Simulation summary

[GGA-PBEsol] Ta5GaB2 (Fmmm), neutral Ga-on-Ta antisite (14-fold site), 32-atom cell: density of states within about 0.4 eV of the Fermi level = 0.398 states/eV per atom
[GGA-PBEsol] AuPd₃YB (P6/mmm), point defect Ca_{Y} (18-fold site), 1 in 6: substitution energy = 0.38 eV
[GGA-PBEsol] CaEuGeAs2 (Cm): density of states within about 0.4 eV of the Fermi level = 1.317 states/eV per atom, spin polarisation near the Fermi level = 91.00 %, largest spin moment on one atom = 6.555 μB, energy of mixing from Ca2GeAs2 and Eu2GeAs2 in the Cmc21 structure = 5.347 meV/atom
[PBEsol+D3] BiMgRb (P4/nmm), point defect Se_{Bi}, 1 in 8: theoretical widest gap near the Fermi level = 0.271 eV, theoretical gap between filled and empty levels = 0.000 eV
[HSE] (100) RhIrLaAs₂ surface (P4/nmm), 6.5 Å film: theoretical band gap = 0.00 eV
[HSE] Rh₁₂Pt₂Co (I4/m): density of states within about 0.4 eV of the Fermi level = 0.831 states/eV per atom, spin polarisation near the Fermi level = 2.93 %, largest spin moment on one atom = 2.499 μB, energy of mixing from PtRh4 and CoRh4 in the I4/m structure = -14.53 meV/atom
[PBEsol+DMFT] Cu₃AlCo₃ (Cm): theoretical band gap = 0.00 eV
[HSE] Ag₃Au₇ (P-1), point defect V_{Au}× (site 2 of 4), 30-atom cell, Ag-rich (remark: doubtful: it includes the strain energy of another functional's geometry): formation energy = 0.73 eV